Simulation summary

r2SCAN with HSE06 band edges predicts that barium on the magnesium site in MgBaAsF (P4/nmm, tetragonal) has a transition level above valence band (+1/0) of 0.31 eV and a transition level below conduction band (+1/0) of 1.89 eV.